DFT results

Formula, Symmetry, System, Theory, "Near-Fermi-level density of states (DOS, window half-width ≈ 0.2 eV) [states/eV per atom]"
HfTiC2, R-3m, "(10-10) face, 5.5 Å film", r2SCAN, 0.614